r²SCAN predicts that monoclinic Bi₂In₃O₈ [C2/m] (remark: the magnetic order is undecided) has a magnetization M of 0.05 μ_B/atom.

r²SCAN gives a neutral N vacancy in tetragonal Cs₃Mo₂N₅ [I4₁] a change in total cell magnetization due to one vacancy of 0.97 μ_B.

r²SCAN predicts that tetragonal CLaNTh [P4/nmm] has a magnetization M of 0.00 μ_B/atom.

r²SCAN gives BaLa2Cu2O7 [I4/mmm] a K0 of 152 GPa.

r2SCAN+rVV10 predicts that rhombohedral GeO₅Sr₃ [R3m] has a crystallographic density Dx of 5.05 g/cm3, a signed distance to the hull of all other phases (positive above) of 45 meV per atom and a cohesive energy of 5.50 eV per atom.

r²SCAN gives N in an interstitial position in tetragonal LaRuSc₃Sn₂Sr [P4mm] a binding energy of an extra nitrogen atom to the host lattice of 4.39 eV, a partial atomic volume of a single added N atom of -2.9 Å^3 and a net cell magnetic moment change ΔM for one added N atom of -0.60 μ_B.

r²SCAN gives Rb2TiO3 [Cmcm] a high-frequency dielectric constant ε∞ (r2SCAN) of 3.22.

r²SCAN gives triclinic Lu₂Mn₃O₆ [P1̄] a crystallographic density Dx of 7.10 g/cm3, a signed distance to the hull of all other phases (positive above) of 113 meV per atom and a cohesive energy of 5.90 eV per atom.